We ran r²SCAN+rVV10 on K4HgSb2 (space group No. 166) (T = 300 K) and found that its cubic forces at classical thermal displacements percent of harmonic is 29, its four phonon percent of heat carrying phonons scattering is 15 and its tunnelling percent of conductivity is 9.

When Ca6MnN5 (space group P63/mcm) (at 300 K) is calculated with r2SCAN meta-GGA, the cubic forces at classical thermal displacements percent of harmonic is 16, the four phonon percent of heat carrying phonons scattering is 9 and the tunnelling percent of conductivity is 9.